Computed values

According to DFT-PBEsol, a kink in the step along [1-11] on the (110) surface of RuAl (Pm-3m) (unreconstructed, from the vicinal (10 7 -2) surface with kinks 12.0 Å apart and terraces 8.9 Å wide, the sort of kink that has 0.5 fewer Al atoms than the crystal and its terraces would have, for the Ru atom with 8 neighbours within 3.09 Å) has a displacement u_⊥ from the bulk lattice site (normal to the vicinal plane, positive outwards) of -0.16 angstrom, a mean bond-length relaxation (d − d_bulk)/d_bulk of -2.0 % and a mean energy of the filled d states (E_F set to zero) of -1.81 eV.
According to DFT-PBEsol, the B step (close-packed, with a triangular microfacet) on the Ti-ended (111) surface of titanium nitride (Fm-3m, no. 225) (unreconstructed, one layer high, from the vicinal (553) surface with terraces 11.2 Å wide, second lowest-energy edge termination in PBEsol at midway chemical potentials, whose least coordinated atom is Ti with 2 neighbours, with 0.33 fewer N atoms per period than the crystal and its terraces would have, for the Ti atom with 2 neighbours within 2.53 Å) has a displacement u_⊥ from the bulk lattice site (normal to the vicinal plane, positive outwards) of -0.23 angstrom, a mean bond-length relaxation (d − d_bulk)/d_bulk of -6.0 % and a mean energy of the filled d states (E_F set to zero) of -2.00 eV.
At the DFT (r2SCAN) level, the (01-12) surface of WC (P-6m2) (WC-type structure, 16.1 Å slab, relaxed in the 1×1 cell, cut between atomic planes 0.41 Å apart, with C outermost on one side and W on the other, on the side cut with C outermost, for the C atom 2.03 Å below the outermost atom) (remark: r2SCAN probably overstates the clean faces' magnetism) shows an atomic displacement along the outward surface normal from the bulk-truncated position of -0.25 angstrom, a lateral displacement relative to the bulk-terminated position of 0.07 angstrom, a net Bader charge of -1.29 e, a shortest carbon-tungsten distance of 1.895 angstrom and an on-site magnetic moment m of 0.01 μB.
According to DFT (r2SCAN), BTO(101) (P4mm, no. 99) (tetragonal perovskite structure, 17.2 Å slab, relaxed in the 1×1 cell, cut between atomic planes 0.05 Å apart, with O outermost on both sides, on one of the slab's two faces, for the O atom 1.15 Å below the outermost atom) (remark: in r2SCAN the structure is unstable, or nearly so, even before it's strained; may depend on the slab's thickness) has an atomic displacement along the outward surface normal from the bulk-truncated position of -0.07 angstrom, a lateral displacement relative to the bulk-terminated position of 0.06 angstrom, a net Bader charge of -1.33 e and a shortest oxygen-titanium distance of 2.026 angstrom.